Calculated properties

compound  space group  case  theory  remark  result
a-SiO2 with 4.1 F atoms/nm²  -  etch step (*O)3SiF + H2O(g) → (*O)2SiF(OH) + *OH (H2O breaking the Si-O back bond), at the silicon atom that originally has one 1.56 Å Si-F bond and 1.61, 1.62 and 1.64 Å Si-O bonds, losing the 1.62 Å bond, 1.45 nm² per cell  HSE06-D3(BJ)//r2SCAN+rVV10 with a CCSD(T) cluster correction  r2SCAN+rVV10 missed its lab check on barriers; one patch of a glass that a learned potential made; one site of one small amorphous model; the surface is metastable, as it has a lower form  activation energy Ea with respect to the adsorbed reactant state 1.36 eV; TS energy relative to isolated reactants 1.12 eV; reverse barrier 2.10 eV; overall Ea (max. rise from any state to a later state) 1.36 eV
reaction AlH3(N(CH3)3)* → AlH3* + N(CH3)3* on Al-terminated Al3Ti(110) precovered with 3.6 N(CH3)2 per nm²  -  A = 1.4 nm²  rev-vdW-DF2  this method missed its lab check on clean surfaces' barriers; getting through the layer probably has a higher barrier; no saddle, as the path falls straight to the products; the top lies below the separated reactants or products  top of the proposed energy profile, with the gas-phase reactant as the zero of energy -0.60 eV
(100) HfF4 surface  -  ligand transfer F* + AlCl(CH3)2 → CH3* + AlFCl(CH3), which hands CH3 to a top Hf atom (originally bonded to 6 F; already with 2 CH3 in place of as many F), cell area 1.52 nm²  r2SCAN+rVV10  not checked against measurements; other bonds change too; the product has a lower form  energy of the separated products relative to the separated reactants 1.65 eV; E_des(product) 2.35 eV
amorphous 1:3:6 indium-gallium-zinc oxide  -  Ga atom (bonded to 5 O at 1.85 to 2.04 Å), non-defective cell, melt-quench realization 8  r2SCAN with semicore states  such values missed their lab check; a learned potential made the glass  ⁷¹Ga quadrupole coupling constant (C_Q) -20.0 MHz
WCl5* → WCl4* + Cl* on W-precovered, Si-terminated tetragonal WSi2(112) (18.5 W/nm²)  -  A = 1.24 nm²  rev-vdW-DF2  this method missed its lab check on clean surfaces' barriers; the layer is metastable; the saddle is mainly another motion than the bond's breaking; further bonds break past the saddle  transition-state energy referenced to the vapour-phase reactant -7.96 eV; difference in gas-referenced transition-state energy between the covered and clean surfaces (covered − clean) -5.16 eV
H abstraction from SiH4* forming SiH3* and H* on Mo(110) functionalized with 2.3 acac per nm²  -  1.75 nm² cell, acac: acetylacetonate  optB88-vdW//rev-vdW-DF2  the same calculation in rev-vdW-DF2 missed its lab check on clean surfaces' barriers; the layer has a lower arrangement that the search missed; no saddle, as the path falls straight to the products  maximum energy along the proposed path relative to the separately adsorbed products 0.25 eV; top of the proposed energy profile, with the gas-phase reactant as the zero of energy -1.92 eV
Si(111), with one H on each top Si atom  -  S atom (bonded to 2 Si of the surface) of adsorbed atomic S, coverage 0.87 per nm²  HSE06 ΔSCF on r2SCAN+rVV10 geometries  not checked against measurements; at best metastable, as a reacted form is lower; a bond of the surface opens  ΔEB(S 2p3/2) relative to S bound to 2 H in H2S(g) -3.94 eV
4H-silicon carbide  #186  pair made of vanadium on the Si site and Al on the Si site, lowest-energy structure taken separately for each charge  DD-r2SCAN  not checked against measurements  (0/-) CTL above the VBM 1.70 eV; pressure coefficient of the (0/-1) charge transition level with respect to the valence band edge 14 meV/GPa; pressure dependence of the (0/-1) level depth below EC, d(EC − ET)/dP -11 meV/GPa
decomposition of SiH2I2* to SiHI2* + H* over Ni/Si-terminated NiSi(111) in the presence of preadsorbed atomic chlorine (6.9 atoms/nm²)  -  A = 1.16 nm²  optB88-vdW//rev-vdW-DF2  the same calculation in rev-vdW-DF2 missed its lab check on clean surfaces' barriers; the layer rearranges into a higher form than its reference, and a lower one may exist  transition-state energy relative to the separately adsorbed products 0.53 eV
monoclinic hafnium oxide  #14  Tc on the Hf site, q = -1, S = 1, approximate C1 symmetry  PBEsol on HSE06 geometries  -  combined contribution of all hafnium atoms to the net spin magnetisation 0.03 electrons; combined contribution of all oxygen atoms to the net spin magnetisation 0.35 electrons; combined contribution of all technetium atoms to the net spin magnetisation 1.61 electrons
antimony telluride (Sb2Te3)  -  recoiling Te atom, tetradymite structure, site with 6 Sb neighbours, 140 atoms, T = 0 K, r2SCAN+rVV10 lattice, knock-on along [0.09 0.91 -1 -0.23] at 41° to the closest bond direction, path passing 0.9 Å from the Te atom 4.3 Å ahead, one run, E_PKA = 17.2 eV  r²SCAN  not checked against measurements  excess potential energy ΔE_pot over the pristine lattice at the trajectory's highest-energy snapshot 12.69 eV
tantalum (Ta)  #229  randomly placed Ru atoms on Ta sites, c = 6.0/100 per lattice site  LDA on PBEsol geometries  -  g(EF), electronic density of states per atom at the Fermi level 1.1 states/(eV atom)
PH3 on clean RuO2(110)  -  molecularly adsorbed at 0.85 per nm²  vdW-DF2  at best metastable, as a reacted form is lower in r2SCAN+rVV10  shortest P(adsorbate)-Ru(surface) bond length 2.44 angstrom
decomposition of SiH2I2* to SiH2I* + I* on the Co/Si termination of CoSi(100) in the presence of preadsorbed cobalt (20.5 atoms/nm²)  -  A = 1.17 nm²  optB88-vdW//rev-vdW-DF2  the same calculation in rev-vdW-DF2 missed its lab check on clean surfaces' barriers; an adsorbed state may be short-lived; it may split as it lands; further bonds break past the saddle  barrier height from the adsorbed reactant to the transition state 0.10 eV
rhombohedral Bi2Se3  R-3m  interstitial Ta  DD-RSH-CAM  a lower state may be missing; spin-orbit coupling matters here, and is left out; less sure for a partly filled d or f shell; a charge may not be stable; this method missed its lab check  (4+/3+) CTL above the VBM 0.61 eV; (4+/3+) CTL below the CBM 0.14 eV
unpassivated germanium (100) in the p(2×2) tilted-dimer structure  -  C atom (bonded to 3 H and Pt; one of 3 alike) of intact adsorbed Pt(MeCp)Me3, adsorbed at an areal density of 0.78/nm²  PBEsol ΔSCF on r2SCAN+rVV10 geometries  not checked against measurements; partly dissociated, with a bond stretched by over 18%; at best metastable, as a reacted form is lower  core-level C 1s binding-energy shift (relative to C bonded to 3 H and Pt in gaseous Pt(MeCp)Me3) -1.21 eV